Crystal; Symmetry; Case; Theory; Result
ZrBe2; P63/mmc; -; anisotropic Eliashberg theory in PBEsol; superconducting temperature by anisotropic Eliashberg theory 0.0 K
LaB3O6; C2/c; compare: structure; PBEsol against the same structure; energy in PBEsol above the lower structure in its try's report 29 meV per atom